Computed values

DFT-r2SCAN run on Hf3ZrNb4N8 (space group P-6m2), neutral Hf-on-Nb antisite (site 2 of 2), 32-atom cell, from the pure elements finished: defect formation energy = -1.15 eV
optB88-vdW run on trigonal MoWTaP3 (space group P3m1), neutral W vacancy, 24-atom supercell, referenced to the pure elements (remark: doubtful: it includes the strain energy of another functional's geometry) finished: defect formation energy = 1.52 eV